DFT results

* HgCdO2 (R-3m): r²SCAN volumetric mass density 8.72 g/cm³